Calculated properties

Compound & Space group & Method & Remark & Result \\
\hline
Ba5SrAuScHf2Ti2O18 & I-4m2 & DFT (r2SCAN) & - & volume 13.5 Å³/atom \\
Mg2CoO4 & P4122 & r²SCAN+U & the magnetic order is undecided & largest atomic moment 1.04 μB; magnetisation 0.17 T; lead of parallel spins over the best other order 0.0 meV per magnetic atom \\
monoclinic GaHfF7 & P21, no. 4 & r²SCAN+rVV10 & - & formation energy -3.58 eV/atom \\
monoclinic In2Ge3Sb2 & Pc, no. 7 & r²SCAN+rVV10 & - & formation energy -0.05 eV/atom \\
tetragonal IrB(114) & I41md, no. 109 & DFT (r2SCAN) & - & surface energy 1.88 J/m2 \\
tetragonal NbB(116) & I41/amd, no. 141 & DFT (r2SCAN) & - & surface energy 3.28 J/m2 \\
orthorhombic HfZr2C & Fddd, no. 70 & DFT (r2SCAN) & - & density 8.13 g/cm³; energy above competing phases 129 meV/atom; cohesive energy 6.78 eV/atom; states at Fermi level 0.48 per eV per atom \\
trigonal Ti3Cu3Sb4 & P-3m1, no. 164 & r²SCAN+rVV10 & - & density 7.00 g/cm³; energy above competing phases 24 meV/atom; cohesive energy 4.18 eV/atom; states at Fermi level 0.44 per eV per atom \\